When Fe3GeTe2 (space group P63/mmc) is calculated with r2SCAN+rVV10, the modulus of rigidity (G) is 23.1 GPa, the E-modulus is 60.3 GPa, the Poisson coefficient is 0.31, the ρ is 7.05 g/cm3, the modulus of hydrostatic compression is 40.2 GPa and the elastic anisotropy (universal index) is 2.7. Experiment gives it a density of 7.3 g/cm³ (hexagonal, calculated from X-ray cell).
When Cd4Be3Si3O12Se (space group P-43n) is calculated with r²SCAN, the modulus of rigidity (G) is 43.9 GPa, the E-modulus is 118 GPa, the Poisson coefficient is 0.34, the ρ is 4.47 g/cm3, the modulus of hydrostatic compression is 122 GPa and the elastic anisotropy (universal index) is 0.12.
When Sr2YScSe4 (space group P2/m) is calculated with r2SCAN+rVV10, the modulus of rigidity (G) is 41.2 GPa, the E-modulus is 102 GPa, the Poisson coefficient is 0.24, the ρ is 5.09 g/cm3, the modulus of hydrostatic compression is 65.1 GPa and the elastic anisotropy (universal index) is 1.2.
When Y5Pd4Pt (space group P4/mmm) is calculated with r²SCAN, the modulus of rigidity (G) is 35.1 GPa, the E-modulus is 94.4 GPa, the Poisson coefficient is 0.35, the ρ is 8.29 g/cm3, the modulus of hydrostatic compression is 102 GPa and the elastic anisotropy (universal index) is 0.05.